Simulation summary

formula	system	theory	remark	thermodynamic charge transition level ε(0/-1) referenced to the In0.5Ga0.5As valence band maximum [eV]	thermodynamic charge transition level ε(0/-2) referenced to the In0.5Ga0.5As valence band maximum [eV]	thermodynamic charge transition level ε(-1/-2) referenced to the In0.5Ga0.5As valence band maximum [eV]
oxygen vacancy (V_O) close to the interface of arsenic-terminated In0.5Ga0.5As(001) with Al2O3	1.8 Å into the amorphous Al2O3 from interface 1, the upper (001) face of In0.5Ga0.5As terminated in arsenic, against Al2O3	HISS	one site in one model; one charge is only metastable; the glass itself may hold the carrier; the same calculation in HSE06 missed its lab check	1.46	1.27	1.07